Calculated properties

Task: estimate the r²SCAN result for tetragonal As2 Ca1 Fe1 Ni1 in No. 119 (remark: not the ground state).
Answer: N(E) within ~0.2 eV of EF 0.531 states/eV per atom, spin polarization ratio near the Fermi energy -17.35 % and largest local spin magnetic moment μ_spin 2.491 Bohr magnetons

Q: What does r²SCAN give for the (10-10) surface of Sr2Mg6Zn3 in P-62m (14.7 Å film) (remark: doubtful)?
A: The N(E) within ~0.2 eV of EF is 0.588 states/eV per atom.

Task: estimate the HSE06 result for B2 VRu (110) in No. 221 (10.5 Å film).
Answer: N(E) within ~0.2 eV of EF 0.795 states/eV per atom

Task: estimate the GGA-PBEsol result for orthorhombic Al1 Cu3 Ti2 (010) in No. 65 (6.3 Å film).
Answer: N(E) within ~0.2 eV of EF 1.036 states/eV per atom, spin polarization ratio near the Fermi energy 5.01 % and largest local spin magnetic moment μ_spin 0.309 Bohr magnetons

Task: estimate the vdW-DF-cx result for the (10-10) surface of LaIr in P63/mmc (7.7 Å film).
Answer: N(E) within ~0.2 eV of EF 0.451 states/eV per atom

Q: What does vdW-DF2 give for Sc3Cu4Si2 in P-62m?
A: The N(E) within ~0.2 eV of EF is 0.561 states/eV per atom.

Task: estimate the SCAN+rVV10 result for tetragonal Sb1 Sc1 Se1 (110) in No. 129 (5.4 Å film) (remark: doubtful).
Answer: N(E) within ~0.2 eV of EF 0.574 states/eV per atom

Q: What does optB88-vdW give for rhombohedral Ba1 Pb3 (0001) in No. 166 (14.3 Å film) (remark: doubtful)?
A: The N(E) within ~0.2 eV of EF is 0.526 states/eV per atom.

Q: What does r²SCAN give for trigonal Ca4 La1 Sr2 (11-20) in No. 156 (7.8 Å film)?
A: The N(E) within ~0.2 eV of EF is 1.429 states/eV per atom.

Q: What does N12 give for tetragonal Au5 Cu1 Sn4 (110) in No. 79 (17.8 Å film)?
A: The N(E) within ~0.2 eV of EF is 0.397 states/eV per atom.

Task: estimate the HSE06 result for tetragonal Ag1 Al1 (100) in No. 123 (7.1 Å film) (remark: doubtful).
Answer: N(E) within ~0.2 eV of EF 0.362 states/eV per atom

Q: What does GGA-PBEsol give for orthorhombic Pd2 Se2 Y7 (010) in No. 44 (7.6 Å film)?
A: The N(E) within ~0.2 eV of EF is 1.301 states/eV per atom.